Q: What does ωB97M-V/SMD//B3LYP-D4 give for the fourth transition state in the aqueous oxidation of the In-As bond of In(OH)2(H2O)-AsH2 (a cluster model of InAs) by H2O2 (no further explicit waters, etchant at 1 mol/L, multistep oxidation; at this point: In-As breaks)?
A: The In-As WBO (bond to leaving group) is 0.25, the IAO charge on the central In atom is 1.56 e and the q_IAO(leaving As) is 0.65 e.